Computed values

1. amorphous In-Ga-Zn oxide (In:Ga:Zn = 4:1:1), Zn atom (bonded to 5 O; 3.77 Å from the defect) at an O vacancy holding one H (charge -1; as H on metal; the missing O was bonded to 3 In and 1 Zn; nearest metals Ga at 1.7 Å, In at 1.7 Å, In at 2.5 Å, In at 2.9 Å and Zn at 3.2 Å): LAK on r2SCAN geometries (remark: such values missed their lab check; a learned potential made the glass; metals trap two of the electrons, and in HSE06 such forms are almost never as stable as charge +1) quadrupole coupling C_Q of ⁶⁷Zn 14.8 MHz